Calculated properties

Formula, System, Method, Remark, Energy of a shear domain wall (Frenkel-Kontorova model) [eV/nm], Energy of a tensile domain wall (Frenkel-Kontorova model) [eV/nm], Width of a tensile domain wall (Frenkel-Kontorova model) [nm]
antiparallel bilayer of Bi2Se3 sliding from AbCaB CbAcB to AbCaB AcBaC stacking, "stacking listed bottom to top, anions in uppercase", DFT (LDA), not checked against measurements, 0.982, 1.634, 5.00
AcBbA BcCaB to AcBbA CaAbC sliding transition in a bilayer of α-In₂Se₃-type Al₂Te₃ with the fourfold sides facing, "stacking listed bottom to top, anions in uppercase", rev-vdW-DF2, not checked against measurements; sensitive to the choice of valence shells, 0.698, 1.219, 7.06